First-principles data

Y6Au2Al (space group Immm, no. 71) | r2SCAN | mean interband ε2 from 800 to 2500 nm: 40
C4H8N2O6U (space group C2/c, no. 15) | r²SCAN+rVV10 | elastic constant (C44): 12.8 GPa | elastic constant (C55): 20.2 GPa | elastic constant (C66): 5.7 GPa | elastic constant (C15): -3.1 GPa | elastic constant (C25): -5.9 GPa | elastic constant (C35): -11.8 GPa
AlSb2Te2BrCl4 (space group C2/c, no. 15), 121Sb Mössbauer spectrum | r²SCAN+rVV10 | mean isomer shift against InSb: -6.16 mm/s
RaPdF6 (space group R-3m) | r2SCAN | mean Bader charge (Ra): 1.82 e | mean Bader charge (Pd): 1.90 e | mean Bader charge (F): -0.62 e
Pd8Si2As (space group C2/m, no. 12) | r2SCAN | mean Bader charge (Pd): -0.26 e | mean Bader charge (Si): 0.97 e | mean Bader charge (As): 0.11 e
HfZr2Ni3PdAs4 (space group Pm, no. 6) | r2SCAN | states at the Fermi level per eV per atom of its element (Hf 5d): 0.19 | states at the Fermi level per eV per atom of its element (Zr 4d): 0.21 | states at the Fermi level per eV per atom of its element (Ni 3d): 0.16 | states at the Fermi level per eV per atom of its element (Pd 4d): 0.064 | states at the Fermi level per eV per atom of its element (As 4s): 0.005 | states at the Fermi level per eV per atom of its element (As 4p): 0.061
K2Ag2UTe4 (space group C2/m, no. 12) | r²SCAN+rVV10 | largest spin moment within a sphere: 2.26 μB
Hf2Co2In (space group Immm, no. 71) | r2SCAN | shear modulus: 50.0 GPa | Young's modulus: 134 GPa | Poisson ratio: 0.34 | density: 11.6 g/cm³ | hydrostatic bulk modulus: 141 GPa | universal anisotropy index: 0.30
Ba6La2Al4O15 (space group P2/c, no. 13) | r2SCAN | electron mass (at 2° from the normal to the bc plane): 0.53 m_e | electron mass (along b): 0.85 m_e | electron mass (at 2° from c): 0.90 m_e
CaRu4P3 (space group P4/mmm, no. 123) | r2SCAN | nearest neighbours (Ru–P): 2.28 Å | nearest neighbours (Ca–P): 3.13 Å
BiFeO3 (space group Pm, no. 6) | r²SCAN+U | electrons per atom (filled shells, O 2p): 5.1 | band centre from the valence band top (filled shells, O 2p): -2.63 eV
EuAg3P2S8 (space group C2/c, no. 15), 151Eu Mössbauer spectrum | r2SCAN | isomer shift against EuF3 (Eu): -6.2 mm/s
RbAsTe2 (space group P1, no. 1) | r²SCAN+rVV10 | mean Bader basin volume (Rb): 32.3 Å³ | mean Bader basin volume (As): 23.3 Å³ | mean Bader basin volume (Te): 46.8 Å³
LaAl2Ge2 (space group P-3m1, no. 164) | r2SCAN | states at the Fermi level per eV per atom of its element (La 5d): 0.72 | states at the Fermi level per eV per atom of its element (La 4f): 0.11 | states at the Fermi level per eV per atom of its element (Al 3p): 0.13 | states at the Fermi level per eV per atom of its element (Ge 4s): 0.043 | states at the Fermi level per eV per atom of its element (Ge 4p): 0.13
HfNbAu (space group P4/nmm, no. 129) | r2SCAN | plasma frequency: 4.67 eV | rms Fermi velocity: 4.54 ×10⁵ m/s | resistivity times mean free path: 10.6 ×10⁻¹⁶ Ω m² | lowest plasma frequency: 3.71 eV | highest plasma frequency: 5.08 eV | resistivity times mean free path along best axis: 8.70 ×10⁻¹⁶ Ω m²
ZrPt5As (space group P4/mmm, no. 123) | r2SCAN | permittivity at 633 nm (ε1): 14 | permittivity at 633 nm (ε2): 29